Computed values

crystal & space group & case & theory & remark & result \\
\hline
HfN & Fm-3m & Co migration by the vacancy mechanism, on N's site, paired with a vacancy of N & PBEsol on r²SCAN geometries & not checked against measurements; activation energies built on it missed their lab check & migration barrier (in all three dimensions) 2.93 eV; top of the highest hop in which the guest moves (above the lowest guest-vacancy pair) 2.76 eV \\
orthorhombic Al2Ti & Cmmm, #65 & Al on Ti's site paired with one Ti vacancy, with the a axis shorter than b & DFT-r2SCAN & this method missed its lab check on diffusion in compounds; uses lower magnetic states in which it wasn't relaxed & migration barrier (along a) 2.29 eV; activation energy of diffusion, formation plus migration (along a, stoichiometric crystal at 300 °C) 4.74 eV; migration barrier (along c) 3.09 eV; activation energy of diffusion, formation plus migration (along c, stoichiometric crystal at 300 °C) 5.54 eV; migration barrier counted from the lowest metastable state on its path (along c) 2.95 eV \\
Ru & - & Ru vacancy migration, path: a nearest-neighbour hop in the basal plane & DFT-PBEsol & - & migration barrier 2.44 eV \\
Cu adatom on fcc Cu(100) & - & in a larger cell of 175 sites, ideal cut & DFT-PBEsol & the same calculation in r2SCAN missed its lab check & migration barrier 0.63 eV \\